First-principles data

clean InAs(110), surface As atom (bonded to 3 In; level with the surface's top heavy atom; one of 6 alike)
functional: r2SCAN+rVV10
length of the shortest arsenic–indium bond: 2.61 Å
max. As-In bond distance: 2.66 Å

non-crystalline SiBCN with 8 atom % H (represented by Si₂₈B₂₄N₅₄C₈H₁₀), one CH4 molecule, at one cell's bottleneck, in a ring of 3 Si, 4 B, 1 C and 6 N atoms, centred 1.37 Å from the nearest atom of the undisturbed glass, closest contact H to H 1.90 Å, at the transition state
functional: r2SCAN+rVV10
remark: the glass is a bond-switching model; for the intact gas, which may also react with the glass
QTAIM charge of the molecule: -0.02 e
internuclear distance of the longest bond in the molecule: 1.087 Å
maximum atomic displacement of the glass: 1.09 Å
glass strain energy: 1.64 eV

amorphous SiO₂ surface at a coverage of 4.1 OH per nm², C atom (in a molecule with no bond to the surface; bonded to 2 H and 2 C; 1.3 Å below the adsorbate-free surface's top heavy atom) of intact adsorbed BuSH, coverage 0.69 per nm²
functional: r2SCAN on r2SCAN+rVV10 geometries
remark: one small patch, and a learned potential made the glass; the surface is metastable, as it has a lower form
ground-state Bader charge of C: 0.04 e
final-state Bader charge of C, including the core-hole charge: -1.07 e
increase in the adsorbate's Bader electron population with the core hole (an overestimate of the charge transfer): 0.07

hybrid organosilica glass (SiCOH) with CH₂ substituted for one in four bridging oxygens (simulation cell Si₃₂C₁₆O₄₈H₃₂), reaction Si-C + HCl → Si-Cl + H-C of one molecule with one Si-C bond, at one 1.87 Å bond picked for a low transition state, with the attacked Si bonded to 2 O and 2 C, and the leaving C to 2 H and 2 Si at angles of 109°, 110° and 111° to the bond
functional: r2SCAN+rVV10
remark: barely checked against measurements; the glass is a bond-switching model; probably about 0.2 eV too low, to judge by coupled cluster on molecules
transition-state energy relative to the gas-phase molecule and pristine glass: 1.18 eV
ΔE‡ relative to the molecule's lowest minimum beside the bond: 1.70 eV

TaBr5 adsorbed on hydroxylated α-Al2O3(0001), with 15.3 bridging OH per nm², coverage 0.73 per nm², reacted: TaOHBr5 (with OH from the surface, unbound)
functional: ωB97M-V//r2SCAN+rVV10
remark: not checked against measurements; other products may be lower
adsorption energy of the reacted state relative to the gas-phase molecule (negative if exothermic): -1.41 eV

clean (111) surface of copper, reaction CH3O3S* + H2 → MeSO3H + H* at a full inhibitor layer of methanesulfonic acid (bound by MeSO3H → CH3SO3* + ½ H2; 5.4 per nm²), 1.48 nm² cell
functional: optB88-vdW//r2SCAN+rVV10
remark: r2SCAN+rVV10 missed its lab check on layers' densities and losses
activation barrier from the adsorbed state: 0.57 eV
transition-state energy relative to the separated reactants: 0.71 eV
energy change of reaction from isolated reactants to adsorbed products: -0.29 eV
net reaction energy with reactants and products at infinite separation: 0.70 eV
desorption energy E_des of the gas-phase product: 1.00 eV

the gas-phase reaction In(SiMe3)3 → In(SiMe3)2 + SiMe3
functional: ωB97M-V//PBE0-D3(BJ)
remark: not checked against measurements
reaction enthalpy for bond cleavage at 298 K: 259.1 kJ/mol
ΔG_rxn at 298 K and 1 bar: 205 kJ/mol
ΔG_rxn at 500 K and 1 bar: 165 kJ/mol
ΔG_rxn at 700 K and 1 bar: 127 kJ/mol

Pca2_1 HfO₂ (111) slab in vacuum (8 cation layers), polar axis c, in-plane lattice relaxed, with areas as cut, bare
functional: r2SCAN+rVV10
remark: not checked against measurements
mean QTAIM charge of the cations in cation plane 1 from the surface at the positive end of the polarization: 2.63 e
mean QTAIM charge of the cations in cation plane 2 from the surface at the positive end of the polarization: 2.66 e
mean QTAIM charge of the cations in cation plane 3 from the surface at the positive end of the polarization: 2.66 e
mean QTAIM charge of the cations in cation plane 4 from the surface at the positive end of the polarization: 2.66 e
mean QTAIM charge of the cations in cation plane 5 from the surface at the positive end of the polarization: 2.66 e
mean QTAIM charge of the cations in cation plane 6 from the surface at the positive end of the polarization: 2.66 e

the reaction MoO2(C2H4)Br* → MoO2Br* + C2H4* on Mo(110)
functional: RPBE//rev-vdW-DF2
ETS − EIS, with the adsorbed reactant as initial state: 0.37 eV

amorphous InGaZnO4, Ga atom (bonded to 4 O; 2.40 Å from the defect) at interstitial H (charge -1; as a hydroxyl; nearest metals Ga at 2.4 Å, Ga at 2.5 Å, Zn at 2.8 Å, Ga at 2.9 Å and Ga at 3.1 Å)
functional: HSE06 on r2SCAN geometries
remark: such values missed their lab check; a learned potential made the glass; metals trap two of the electrons, and in HSE06 such forms are almost never as stable as charge +1
NQCC C_Q for Ga-71: 20.0 MHz

wurtzite GaN (P63mc), As on N's site next to interstitial H, charge +1, Cs symmetry, local vibrational mode: the 2nd highest of 4, a bend or wag of H across its bond to N
functional: RPBE at r2SCAN's lattice
harmonic wavenumber for a supercell of 72 lattice sites with single-k-point sampling: 1219 cm-1

Ni3Sn (Pmmn), r2SCAN structure, axes a < c < b
functional: r2SCAN + spin-orbit coupling + Boltzmann transport with a constant mean free path
remark: not checked against measurements
transverse orbital magnetoresistance Δρ/ρ at Bλ = 100 T nm (averaged over three axes): 1.4 %
transverse orbital magnetoresistance Δρ/ρ at Bλ = 1000 T nm (averaged over three axes): 33 %
orbital Δρ∥/ρ0 averaged over three axes at Bℓ = 100 T·nm: 0.74 %
orbital Δρ∥/ρ0 averaged over three axes at Bℓ = 1000 T·nm: 16 %